First-principles data

Q: What does DFT (r2SCAN) give for the O_i–Zr_Hf complex in polar orthorhombic hafnium oxide (Pca2_1, orthorhombic) (remark: the host may rearrange around Zr_Hf–O_i(+2); the host may rearrange around O_i(+2))?
A: The binding energy E_b ((Zr_Hf-O_i)^•• from Zr_Hf^× + O_i^••, isolated defects minus complex) is -0.02 eV.